Simulation summary

ZnRu4Nb3 [P4/mmm], (111)-oriented surface by DFT (r2SCAN) -> work function 4.08 eV
Sn3Ca5O [I4/mcm], (100)-oriented surface by DFT (r2SCAN) -> work function 3.07 eV
Ta5Ga3 [I4/mcm], (321) surface by DFT (r2SCAN) -> work function 4.28 eV
B2 ZnZr, (310)-oriented surface by DFT (LDA) -> work function 4.13 eV
Zn6Au4Ac [P-6m2], (11-21)-oriented surface by DFT (r2SCAN) -> work function 4.00 eV
NbZr4Te4 [I4/m], (110)-oriented surface by DFT (r2SCAN) -> work function 3.45 eV
Ta7Nb [I4/mmm], (114) surface by DFT (r2SCAN) -> work function 4.81 eV
CsAgZrTe3 [Cmcm], (010) surface by r2SCAN+rVV10 -> work function 2.06 eV
C14 Mn2Ti, (0001)-oriented surface by DFT (r2SCAN) -> work function 3.36 eV
RhZrP [Pnma], (210)-oriented surface by DFT (r2SCAN) -> work function 3.99 eV
SnAg3Te3 [R-3], (2-1-13)-oriented surface by DFT (r2SCAN) -> work function 5.04 eV
Cu2SrAs2 [I4/mmm], (105)-oriented surface by r2SCAN+rVV10 -> work function 3.55 eV
Sn2AgSb3 [Cc], (010)-oriented surface by DFT (r2SCAN) -> work function 4.57 eV
V5CAs3 [P63/mcm], (0001) surface by DFT (r2SCAN) -> work function 4.17 eV
TiRhSi [Pnma], (012) surface by DFT (r2SCAN) -> work function 4.16 eV
Hf5Te4 [I4/m], (120)-oriented surface by DFT (r2SCAN) -> work function 3.44 eV
Hf2CaN3 [P-3m1], (10-13)-oriented surface by DFT (r2SCAN) -> work function 2.38 eV
Nb6AuSb [Pm-3], (210) surface by DFT (r2SCAN) -> work function 4.10 eV
Mg2Al7 [C2/m], (11-3) surface by DFT (r2SCAN) -> work function 3.89 eV
Pd4RbS2 [P4_2/mnm], (210)-oriented surface by DFT (r2SCAN) -> work function 3.79 eV
TiTe3 (titanium tritelluride) [P2_1/m], (10-2)-oriented surface by optB86b-vdW -> work function 4.81 eV
W5Si3 (pentatungsten trisilicide) [I4/mcm], (101)-oriented surface by r2SCAN+rVV10 -> work function 4.76 eV
CdLiGe [P2_1/c], (10-2)-oriented surface by DFT (r2SCAN) -> work function 3.51 eV
TmCu2Si2 [I4/mmm], (112) surface by DFT (r2SCAN) -> work function 4.48 eV